DFT results

Within DFT-r2SCAN, a Zn atom (with a share of the trapped electrons; neighbours O at 2.02, 2.03 and 2.07 Å; nearest metal Ga at 2.63 Å; 1.59 Å from the defect) at an O vacancy holding one H (charge -1; as H on metal; the missing O was bonded to 1 Ga and 2 Zn; nearest metals Zn at 1.3 Å, Zn at 1.6 Å, Ga at 1.7 Å, In at 3.1 Å and Zn at 3.5 Å) in InGaZnO4 in a low-density amorphous state at 5.24 g/cm³ (remark: a learned potential made the glass; metals trap two of the electrons, and in HSE06 such forms are almost never as stable as charge +1) is found to have an increase in s-electron count within the atomic sphere relative to the same atom without the defect of 0.05.